Calculated properties

Task: estimate the r2SCAN+rVV10 result for the band of the rock of CH3 bonded to C (mixed with the rock of CH3 bonded to N; the highest in wavenumber of 3 such; 2 modes per cell) at the reacting site after the step O-H* + Hf(NEtMe)4 → O-Hf(NEtMe)3* + HNEtMe on Si(100)-(2×1), with one OH and one H on each dimer, and every OH on the same side of the row (1.2 nm² cell) (remark: the product may have lower forms).
Answer: share of the named motion in the band 40 %